Compound, Space group, Method, Result
NaCeP2O7, Pnma, r²SCAN+U, ⟨V_Bader⟩(Na) 8.6 Å³; ⟨V_Bader⟩(Ce) 17.6 Å³; ⟨V_Bader⟩(P) 2.8 Å³; ⟨V_Bader⟩(O) 16.0 Å³
MgNi4As2, P42/mnm, r²SCAN, ⟨V_Bader⟩(Mg) 6.0 Å³; ⟨V_Bader⟩(Ni) 12.3 Å³; ⟨V_Bader⟩(As) 19.0 Å³
cesium plutonium chloride Cs4PuCl6, "Cmce, #64", r²SCAN+U, ⟨V_Bader⟩(Cs) 39.1 Å³; ⟨V_Bader⟩(Pu) 23.6 Å³; ⟨V_Bader⟩(Cl) 36.9 Å³
lanthanum palladium zinc antimonide La2Pd3ZnSb4, "P-4m2, #115", r²SCAN, ⟨V_Bader⟩(La) 23.8 Å³; ⟨V_Bader⟩(Pd) 21.6 Å³; ⟨V_Bader⟩(Zn) 16.0 Å³; ⟨V_Bader⟩(Sb) 25.7 Å³
RbCN3O6, "P2_1/c, #14", r²SCAN, ⟨V_Bader⟩(Rb) 25.9 Å³; ⟨V_Bader⟩(C) 6.8 Å³; ⟨V_Bader⟩(N) 6.9 Å³; ⟨V_Bader⟩(O) 15.6 Å³
hafnium zirconium nitride Hf3ZrN, "Cm, #8", r²SCAN, ⟨V_Bader⟩(Hf) 20.6 Å³; ⟨V_Bader⟩(Zr) 21.0 Å³; ⟨V_Bader⟩(N) 11.3 Å³
Mg4HfAu5 intermetallic, "P4/mmm, #123", r²SCAN, ⟨V_Bader⟩(Mg) 5.7 Å³; ⟨V_Bader⟩(Hf) 14.1 Å³; ⟨V_Bader⟩(Au) 28.3 Å³
HfPd5Al intermetallic, "P4/mmm, #123", r²SCAN, ⟨V_Bader⟩(Hf) 12.5 Å³; ⟨V_Bader⟩(Pd) 18.6 Å³; ⟨V_Bader⟩(Al) 5.7 Å³